{"compound": "bare Cu(100)", "system": "surface Cu atom (bonded to H and 8 Cu; level with the adsorbate-free surface's top heavy atom; one of 4 alike) beside reacted trisilylamine (split into H8NSi3 (on Cu) and H (on Cu)), coverage 0.99 per nm²", "method": "PBEsol ΔSCF on r2SCAN+rVV10 geometries", "remark": "its lab check passed, but had no case like this; other products may be lower", "binding energy of the Cu 2p3/2 photoemission line (zero at the Fermi level, calibrated using one measured line) [eV]": 932.65, "Cu 2p3/2 relative binding energy (substrate line set to zero) [eV]": -0.16}